First-principles data

With r²SCAN, we obtain for ordered Hf0.5Ti0.5Pt3 in P4/mmm, no. 123 a nearest neighbours (Pt–Pt) of 2.77 Å, a nearest neighbours (Ti–Pt) of 2.77 Å and a nearest neighbours (Hf–Pt) of 2.80 Å.

With r²SCAN, we obtain for ScPdZn11 in C2/m, no. 12 a nearest neighbours (Pd–Zn) of 2.53 Å, a nearest neighbours (Zn–Zn) of 2.53 Å and a nearest neighbours (Sc–Zn) of 3.06 Å.